First-principles data

YRb₂P₂S₇ (space group C2) / r2SCAN+rVV10 / distance to the next valence band: 0.07 eV
cubic HoKRb₂F₆ / r2SCAN / distance to the next valence band: 0.00 eV
CdBa₂PoO₆ (space group Fm3̄m) / r2SCAN / distance to the next valence band: 0.00 eV
BiMg₃Sb (space group P1̄) / r2SCAN+rVV10 / distance to the next valence band: 0.24 eV
C₁₈H₄₂B₂₀ (space group P1̄) / r2SCAN+rVV10 / distance to the next valence band: 0.01 eV
AuKH (space group C2/m) / r2SCAN / distance to the next valence band: 1.87 eV
Ga₂CuNaSe₄ (space group I4̄) / r2SCAN / distance to the next valence band: 0.12 eV
ThPm₃Rb₃Se₈ (space group R3̄m) / r2SCAN+rVV10 / distance to the next valence band: 0.00 eV